Simulation summary

(001)-oriented monoclinic HfO2 after surface hydroxylation (7.6 × 10¹⁴ OH/cm² in bridging sites), surface Hf atom (bonded to 6 O, and to F of the adsorbate; 1.2 Å below the adsorbate-free surface's top heavy atom) beside intact adsorbed hexafluoroacetylacetone (enol), at a coverage of 0.95/nm² by PBEsol ΔSCF on r2SCAN+rVV10 geometries (remark: its lab check passed, but had no case like this; at best metastable, as a reacted form is lower; less sure for a transition metal in a compound) → Hf 4f7/2 core-level shift with respect to the substrate line 0.49 eV